crystal & space group & system & theory & remark & isotropic ¹⁸⁹Os hyperfine coupling a [MHz] \\
\hline
zinc(II) oxide & - & substitutional Os impurity at the Zn site (Os$_{Zn}$), charge +1, spin 3/2, about Cs symmetry, nucleus: Os with 5 O at 1.96 to 2.25 Å, part of the defect and with the most spin & HSE06 & transition-metal guests' couplings missed their lab check; the ground state is unsure; much of the isotropic part may be the PAW potential's error; the PAW potential made test molecules' isotropic parts too large; the orbital term is left out, and may be large; the isotropic part lacks core polarization; in a test radical the isotropic part was over 25% off the all-electron value & 21.6 \\
monoclinic hafnia & P2$_1$/c & substitutional Os impurity at the Hf site (Os$_{Hf}$), charge -1, spin 1/2, about C1 symmetry, nucleus: Os with 6 O at 2.01 to 2.21 Å, part of the defect and with the most spin & PBEsol on HSE06 geometries & transition-metal guests' couplings missed their lab check; much of the isotropic part may be the PAW potential's error; the PAW potential made test molecules' isotropic parts too large; the orbital term is left out, and may be large; the isotropic part lacks core polarization & -116 \\
diamond (carbon) & - & Os at a substitutional site (Os$_{C}$), charge +1, spin 1/2, about D2d symmetry, nucleus: Os with 12 C at 1.83 to 2.59 Å, part of the defect and with the most spin & HSE06 & transition-metal guests' couplings missed their lab check; much of the isotropic part may be the PAW potential's error; the PAW potential made test molecules' isotropic parts too large; the orbital term is left out, and may be large; the isotropic part lacks core polarization; in a test radical the isotropic part was over 25% off the all-electron value & -156 \\